{"formula": "SrIrNiSb2", "sg": "P4/nmm", "case": "(100) surface, 11.4 Å film", "xc": "HSE06", "remark": "doubtful: it includes the strain energy of another functional's geometry", "surface energy [J/m2]": 0.85}
{"formula": "SrAg2InGa (0 1 0)", "sg": "Imm2", "case": "8.9 Å film", "xc": "rMS-RPBEl", "remark": "doubtful: it includes the strain energy of another functional's geometry", "surface energy [J/m2]": 0.70}
{"formula": "Sn3Sb2As (0 0 1)", "sg": "I4/mmm", "case": "17.9 Å film", "xc": "PET-OMAD-S (machine-learned potential)", "surface energy [J/m2]": 0.24}
{"formula": "MnFe4Ni5 (1 1 0)", "sg": "P4/m", "case": "7.8 Å film", "xc": "MEAM (force field)", "surface energy [J/m2]": 2.21}
{"formula": "NiAgCu2 (11-20)", "sg": "R3m", "case": "6.6 Å film", "xc": "r2SCAN", "surface energy [J/m2]": 1.45}
{"formula": "Ta2Mo3 (0001)", "sg": "R-3m", "case": "4.6 Å film", "xc": "PET-OMat-S (machine-learned potential)", "surface energy [J/m2]": 3.10}
{"formula": "Pb2CdSe2Te (10-10)", "sg": "P-3m1", "case": "11.1 Å film", "xc": "HSE06", "surface energy [J/m2]": 0.31}
{"formula": "HfTe (11-20)", "sg": "P-6m2", "case": "9.2 Å film", "xc": "TM", "remark": "doubtful: it includes the strain energy of another functional's geometry", "surface energy [J/m2]": 1.34}
{"formula": "Ta2Pt", "sg": "I4/mcm", "case": "(101) surface, 12.0 Å film", "xc": "EAM (force field)", "surface energy [J/m2]": 2.04}
{"formula": "AuAlS2", "sg": "P42/m", "case": "(101) surface, 4.2 Å film", "xc": "WC", "remark": "doubtful: it includes the strain energy of another functional's geometry", "surface energy [J/m2]": 0.47}
{"formula": "Tl2Pb2Se3 (1 1 0)", "sg": "C2/m", "case": "4.1 Å film", "xc": "r2SCAN", "surface energy [J/m2]": 0.25}
{"formula": "YO2", "sg": "C2/m", "case": "(010) surface, 5.6 Å film", "xc": "SevenNet-0 (machine-learned potential)", "surface energy [J/m2]": 1.16}
{"formula": "Pt2Pd3Cu (1 1 0)", "sg": "P4/mmm", "case": "7.8 Å film", "xc": "HSEsol", "remark": "doubtful: it includes the strain energy of another functional's geometry", "surface energy [J/m2]": 1.90}
{"formula": "Pt2Ag3 (1 1 0)", "sg": "P4_2/m", "case": "8.9 Å film", "xc": "SevenNet-0 (machine-learned potential)", "surface energy [J/m2]": 1.40}
{"formula": "YPd7Si2", "sg": "I4/mmm", "case": "(100) surface, 6.0 Å film", "xc": "HSE06", "remark": "doubtful: it includes the strain energy of another functional's geometry", "surface energy [J/m2]": 1.46}
{"formula": "Cs2CaCdI6 (10-10)", "sg": "P-3m1", "case": "21.4 Å film", "xc": "PET-OMat-S (machine-learned potential)", "surface energy [J/m2]": 0.03}
{"formula": "Ru3Ir2Ni", "sg": "P3m1", "case": "(11-20) surface, 8.1 Å film", "xc": "HSE06", "remark": "doubtful: it includes the strain energy of another functional's geometry", "surface energy [J/m2]": 3.35}
{"formula": "Zr3Zn4In2 (0 1 0)", "sg": "C2/m", "case": "6.6 Å film", "xc": "HSE06", "remark": "doubtful: it includes the strain energy of another functional's geometry", "surface energy [J/m2]": 1.55}
{"formula": "ordered CdS0.6Se0.2Te0.2 (0 1 0)", "sg": "Imm2", "case": "4.3 Å film", "xc": "r2SCAN+D3(BJ)-ATM", "remark": "doubtful: it includes the strain energy of another functional's geometry", "surface energy [J/m2]": 0.41}
{"formula": "TaW", "sg": "Fd-3m", "case": "(110) surface, 9.1 Å film", "xc": "r2SCAN+SOC", "surface energy [J/m2]": 3.01}
{"formula": "Ta5W (1 1 0)", "sg": "P4/mmm", "case": "9.2 Å film", "xc": "LDA", "remark": "doubtful: it includes the strain energy of another functional's geometry", "surface energy [J/m2]": 2.98}
{"formula": "Ti4MoBi (1 0 0)", "sg": "C2/m", "case": "14.3 Å film", "xc": "HSE06", "remark": "doubtful: it includes the strain energy of another functional's geometry", "surface energy [J/m2]": 2.33}
{"formula": "Ba2Au2SnAs (11-20)", "sg": "P-6m2", "case": "9.2 Å film", "xc": "r2SCAN", "surface energy [J/m2]": 0.68}
{"formula": "MgGaAs (1 0 0)", "sg": "C2", "case": "7.4 Å film", "xc": "HSE12s", "remark": "doubtful: it includes the strain energy of another functional's geometry", "surface energy [J/m2]": 0.49}
{"formula": "CeNi2P2 (1 0 0)", "sg": "I4/mmm", "case": "3.9 Å film", "xc": "r2SCAN", "remark": "doubtful: it includes the strain energy of another functional's geometry", "surface energy [J/m2]": 1.48}
{"formula": "RhSn4 (1 1 0)", "sg": "I4_1/acd", "case": "6.6 Å film", "xc": "r2SCAN+D3(BJ)-ATM", "surface energy [J/m2]": 0.87}
{"formula": "GaAl2PAs2", "sg": "Immm", "case": "(100) surface, 7.2 Å film", "xc": "SevenNet-l3i5 (machine-learned potential)", "surface energy [J/m2]": 0.53}
{"formula": "Co2Pd6Ni", "sg": "Fmmm", "case": "(010) surface, 11.1 Å film", "xc": "PBEsol", "surface energy [J/m2]": 1.79}
{"formula": "InSnI3", "sg": "R-3", "case": "(11-20) surface, 8.0 Å film", "xc": "PBEsol", "surface energy [J/m2]": 0.12}
{"formula": "Zr3S (0 1 0)", "sg": "Cmcm", "case": "10.0 Å film", "xc": "PBEsol", "surface energy [J/m2]": 1.88}
{"formula": "LaTeO4F (1 1 0)", "sg": "C2/m", "case": "11.8 Å film", "xc": "HISS", "remark": "doubtful: it includes the strain energy of another functional's geometry", "surface energy [J/m2]": 0.51}
{"formula": "Ir2Si (0 0 1)", "sg": "Pnma", "case": "11.5 Å film", "xc": "PBEsol", "surface energy [J/m2]": 2.36}